Calculated properties

t-Hf₀.₅Zr₀.₅O₂ (110) slab in vacuum (P42/nmc, 6 cation layers), indexed on a 3.6 × 3.6 × 5.2 Å cell, Hf and Zr in alternate planes, with 1 × (O replaced by 2 Cl) on each face per 26 Å² cell by HSE06 on r²SCAN+rVV10 geometries (remark: not checked against measurements; the film left that phase as it relaxed, and what it became depends on the search; the k-mesh can miss a band edge) => ionization energy averaged over both surfaces 8.33 eV, E_vac − E_CBM averaged over both faces 4.02 eV, calculated VBM–CBM gap (counting any surface states) 4.3 eV
unsupported 8-cation-layer HfO₂ (-101) slab cleaved from the monoclinic P21/c phase, with 1 × (3 O replaced by 2 N) on each face per 35 Å² cell by one-shot HSE06 on r²SCAN+rVV10 orbitals and geometries (remark: not checked against measurements; the k-mesh can miss a band edge) => ionization energy averaged over both surfaces 7.06 eV, E_vac − E_CBM averaged over both faces 1.81 eV, calculated VBM–CBM gap (counting any surface states) 5.2 eV
a free-standing (001) film of 6 cation layers cut from monoclinic (P21/c) ZrO2, with 2 HF taken up on each face per 27 Å² cell by r²SCAN+rVV10 (remark: the same calculation in HSE06 missed its lab check; sensitive to the arrangement of H; the k-mesh can miss a band edge) => ionisation energy from the bulk band edge (mean of both faces) 7.35 eV
a free-standing (001) film of 6 cation layers cut from brookite (Pbca) TiO2, indexed on a 9.2 × 5.4 × 5.1 Å cell, with 2 HCl taken up on each face per 50 Å² cell by one-shot HSE06 on r²SCAN+rVV10 orbitals and geometries (remark: this method missed its lab check; sensitive to the arrangement of H; the k-mesh can miss a band edge) => ionisation energy from the bulk band edge (mean of both faces) 8.86 eV